DFT results

crystal  system  theory  net spin on all the Al atoms [electrons]  net spin on all the Ca atoms [electrons]  net spin on all the F atoms [electrons]  net spin on all the O atoms [electrons]
sapphire (Al<sub>2</sub>O<sub>3</sub>)  calcium-on-aluminum substitution adjacent to a fluorine-on-oxygen substitution, charge +1, spin 1/2, about C1 symmetry  DD-PBE0 on HSE06 geometries  -0.02  0.01  0.00  1.00